{"formula": "Na4Tl4Al6Si6O24BrF", "sg": "P23, no. 195", "case": "elements: Na and Tl", "xc": "r2SCAN", "minimum Na/Tl site-exchange energy [eV]": -0.47}